Within DFT-r2SCAN, Nb4BBi2 (space group I4/m, No. 87) is found to have a reflectance at 450 nm of 51 %, a reflectance at 550 nm of 54 %, a reflectance at 633 nm of 57 % and a reflectance at 650 nm of 57 %.

LiMg2ScS4 (space group P2/m, No. 10) was studied in DFT-r2SCAN, where its conduction-band effective mass equals 0.69 m₀.

CaTaO2N (space group I4/mcm) was studied in DFT-r2SCAN, where its m_h* (ab plane) equals 3.9 m₀ and its m*_h,∥c equals 0.15 m₀.

La3CO2 (space group P-3m1, No. 164) was studied in DFT-r2SCAN, where its formation enthalpy equals -2.13 eV atom⁻¹.

The 193Ir Mössbauer spectrum of Ti6Ir5Cu (space group Immm) was studied in DFT-r2SCAN, where its mean IS (vs. metallic Ir) equals 1.54 mm/s.

Within r2SCAN+rVV10, Cs2PSe5 (space group P-1, No. 2) is found to have a number of electrons in occupied 5p states per Cs atom of 6.0, a centre of gravity of the occupied Cs 5p states with respect to the top of the valence band of -7.77 eV, a number of electrons in occupied 3p states per P atom of 3.0, a number of electrons in occupied 4p states per Se atom of 4.5 and a centre of gravity of the occupied Se 4p states with respect to the top of the valence band of -2.05 eV.

MgHfTeO6 (space group P-31c, No. 163) was studied in DFT-r2SCAN, where its V/N equals 11.9 Å³ per atom.

Within r2SCAN+U, CuMgMn3O8 (space group C2/m, No. 12) is found to have a closest Mn–O contact distance of 1.90 Å, a closest Cu–O contact distance of 1.97 Å and a closest Mg–O contact distance of 2.04 Å.